When Ta8CuAu3 (Pmmm) (compare: mixture) is calculated with DFT (LDA), the V_0 (LDA) is 16.43 Å^3/atom and the formation energy in the local density approximation is -0.100 eV per atom.